Calculated properties

Compound & Symmetry & Case & Method & CBM depth below vacuum [eV] & expt. \\
\hline
rock-salt AgCl & Fm-3m & (001) surface, 5.4 Å film & GGA-PBEsol & 4.45 & AgCl (Fm-3m): electron affinity 3 eV \\
wurtzite AlP & P63mc & (11-20) surface, 17.4 Å film & HSE06@PBE & 3.58 & - \\